* tetragonal K4SnSe4 (space group No. 114): r2SCAN+rVV10 net spin moment 0.00 Bohr magnetons per atom
* WSb2O6 (space group P1): r2SCANh enthalpy of formation -1.80 eV/atom